The (11-20) facet of SrIn5 (No. 191) (10.3 Å thick film) was studied in r2SCAN, where its work function equals 3.6 eV.

Pt7Ni4 (No. 2) was studied in BEEF-vdW, where its density of states within about 0.4 eV of the Fermi level equals 1.405 states/eV per atom, its spin polarisation near the Fermi level equals -38.94 % and its largest spin moment on one atom equals 0.775 μB.

Within LDA, Cd2Ge2AsP3 (No. 5) is found to have a hole mass (harmonic mean over directions) of 0.103 m_e and an energy of mixing from CdGeP2 and CdGeAs2 in the I-42d structure of 2.826 meV/atom.

A neutral ruthenium vacancy (V_Ru) (12-fold site) in Zr4Ru7Si6 (No. 229) (34 atoms per supercell) was studied in PBEsol, where its density of states within about 0.4 eV of the Fermi level equals 0.625 states/eV per atom.

Within r²SCAN+D3(BJ)-ATM, the (100) facet of NbRh2Zn (No. 139) (4.0 Å thick film) is found to have a work function of 4.7 eV.

Aluminum at the zinc position (Al_Zn) in SrMgZn2F8 (No. 65) (1/8 substitution) was studied in HSE06 (remark: doubtful: it includes the strain energy of another functional's geometry), where its substitution energy equals -1.8 eV.

The (311) facet of L12 TaIr3 (5.9 Å thick film) was studied in HSE06, where its work function equals 4.6 eV.

Within PET-OMat-S (machine-learned potential), ZrNiSi (I4/mmm) is found to have a lowest optical phonon at the zone centre (negative if imaginary) of 146.6 cm⁻¹.

A neutral Ni vacancy in YPt3Ni2 (P6/mmm) (36-atom cell) was studied in r2SCAN, where its density of states within about 0.4 eV of the Fermi level equals 0.825 states/eV per atom.

Within GFN1-xTB (tight binding), InGa4ScN6 (No. 25) is found to have a volume of 13 Å³ per atom.

The (010) facet of Au2Ag3 (No. 71) (6.1 Å thick film) was studied in EAM (force field), where its surface energy equals 1.0 J/m².

A sheet of manganese(II) fluorosulfate (No. 147) (1 ML) was studied in LDA+U+SOC, where its mean electron mass equals 0.66 electron masses.

Within LDA, the (110) facet of ZrCoNiSn (No. 216) (8.8 Å thick film) is found to have a calculated band gap of 0.0 eV.

Within HSE06, ordered Mg0.5Zn0.5Se (No. 26) is found to have a calculated smallest direct gap of 2.917 eV.

Within evGW0@PBEsol, ZrSn2S6 (P-31m) is found to have a calculated band gap of 1.8 eV.

Within r²SCAN+rVV10, In2SiS2Se (P-1) is found to have a hole mass (harmonic mean over directions) of 0.724 m_e.

C15 NbCr2 (Fd-3m) was studied in vdW-DF-cx, where its density of states within about 0.4 eV of the Fermi level equals 1.131 states/eV per atom.

SrRh2Sn2 (No. 139) was studied in PBEsol, where its volume equals 22 Å³ per atom.

Tantalum at the zirconium position (Ta_Zr) (next to 3 S and 3 Se) in a sheet of Zr2TiS3Se3 (1/6 substitution) was studied in TM, where its net spin moment of the cell equals 1 μB and its largest spin moment on one atom equals 0.186 μB.

Within rev-vdW-DF2, W5Al2C3 (R-3m) (remark: doubtful: the cell's symmetry or starting geometry may have kept it from a lower structure) is found to have a density of states within about 0.4 eV of the Fermi level of 0.656 states/eV per atom.

Scandium at the calcium position (Sc_Ca) in CaAl4 (No. 139) (1/9 substitution) was studied in AM05, where its density of states within about 0.4 eV of the Fermi level equals 0.404 states/eV per atom.

YScTa2Ir4Sb4 (Pm) was studied in r2SCAN, where its energy of formation equals -0.9 eV per atom.

Within r2SCAN, AgHg2BSe4 (No. 82) is found to have a shear modulus (Hill average) of 17.01 GPa, a Young's modulus (Hill average) of 46.68 GPa, an elastic constant C11 of 78.11 GPa, an elastic constant C12 of 51.96 GPa, an elastic constant C13 of 52.49 GPa and an elastic constant C33 of 75.72 GPa.

Ni8CuAu (No. 12) was studied in LDA, where its density of states within about 0.4 eV of the Fermi level equals 1.513 states/eV per atom, its spin polarisation near the Fermi level equals -56.23 % and its largest spin moment on one atom equals 0.606 μB.

Within LDA, Hf3TiIn2Al2 (No. 107) is found to have a density of states within about 0.4 eV of the Fermi level of 0.708 states/eV per atom.

GdV4Mn3O12 (No. 204) was studied in PBEsol, where its density of states within about 0.4 eV of the Fermi level equals 0.777 states/eV per atom, its spin polarisation near the Fermi level equals 2.19 % and its largest spin moment on one atom equals 6.909 μB.

Within MACE-MPA-0+D3(BJ) (machine-learned potential), CaHgO2 (No. 12) is found to have a shear modulus (Hill average) of 14.32 GPa, a Young's modulus (Hill average) of 40.30 GPa, a Poisson's ratio (Hill average) of 0.407, a longitudinal speed of sound in a polycrystal of 3.758 km/s, a transverse speed of sound in a polycrystal of 1.485 km/s and an elastic Debye temperature of 193.2 K.

A neutral Mn vacancy in MnCoP6 (C2/m) (32-atom cell, from the pure elements) was studied in PBEsol, where its defect formation energy equals 3.3 eV.

Copper at the zinc position (Cu_Zn) (next to 1 S and 3 Se) in MgZnSSe (No. 8) (1/8 substitution) was studied in r²SCAN+D3(BJ), where its substitution energy equals 2.0 eV.

Within PBEsol, Ba5Ca (No. 189) is found to have an elastic constant C33 of 23.53 GPa, an elastic constant C44 of 5.61 GPa, a Poisson's ratio (Hill average) of 0.255, a longitudinal speed of sound in a polycrystal of 2.124 km/s, a transverse speed of sound in a polycrystal of 1.218 km/s and an elastic Debye temperature of 106.3 K.

Within r²SCAN+SOC, SrScIn (No. 129) is found to have a volume of 32 Å³ per atom.

Within HISS, a sheet of Zr2VSe6 (No. 148) (1 ML) is found to have a net moment of 0.1 μB per atom.